With HSE06, we obtain for a Si dangling bond (backed by two Ge and one Si) with N in place of the Si near the interface of HfO2/SiO2 on Si0.75Ge0.25(001) strained to Si (0.6 Å into the Si0.75Ge0.25 from interface 4, the lower (001) face of Si0.75Ge0.25 against SiO2) (remark: one site in one model; not checked against measurements) a passivation reaction energy (negative if exothermic) exchanging atoms with N2 molecules and Si (Fermi level at mid-gap of Si0.75Ge0.25) of -0.48 eV.